DFT results

compound	case	method	remark	result
perovskite KTaO3	(001) film at -3% biaxial strain, space group P4mm, pseudocubic axes a ≤ b, single domain at 0 K and fixed strain	r²SCAN+rVV10 with PBEsol's Born charges and ε∞	this method missed its lab check; functionals give different space groups; r2SCAN+rVV10 missed a lab check of how strain shifts anatase's soft mode; the soft mode is very sensitive to the pseudopotentials	change in out-of-plane polarization from 0 to 1 MV/cm, for the softer sign of the field 1.39 μC/cm2; volumetric energy storage density (ESD) at 1 MV/cm across the film thickness in the softer bias polarity 0.71 J/cm³
the reaction CH2CNCH2* → CH2CN* + CH2* on Si-terminated NiSi2(111)	-	r²SCAN+rVV10//rev-vdW-DF2	the same calculation in rev-vdW-DF2 missed its lab check	activation energy from the adsorbed reactant 1.00 eV
wurtzite GaN containing 16.7 at.% lutetium relative to total cations	film orientation (0001), 0% biaxial strain, Ga40Lu8N48 simulation cell, one quasi-random structure	DFT-r2SCAN	not checked against measurements	squared thickness-mode coupling factor k_t² 4.4 %
gaseous Al2Cl6	-	PBE0-D3(BJ)	-	molecular dipole moment 0.01 D; E_HOMO -9.46 eV; calculated energy difference between the LUMO and the HOMO 8.26 eV; zero-point energy (ZPE) 28.9 kJ mol⁻¹; standard entropy S° at 298 K 458 J/(mol K); harmonic frequency of the mode with the highest IR intensity 485 1/cm